Simulation summary

crystal; case; functional; rise of the Pt (at 22.17 fs) [Å]; rise of the Pt (at 41.23 fs) [Å]; rise of the Pt (at 67.28 fs) [Å]; rise of the Pt (at 98.28 fs) [Å]; rise of the Pt (at 128.06 fs) [Å]; rise of the Pt (at 176.06 fs) [Å]
bare Pt(110); recoil ejection of Pt from the surface, kick along the outward normal to the Pt atom, which has 7 Pt-Pt bonds to the surface and is outermost, 0.87 nm² cell at 0 K, one trajectory after a recoil of 6.973 eV; r²SCAN molecular dynamics; 0.57; 1.01; 1.55; 2.08; 2.50; 3.04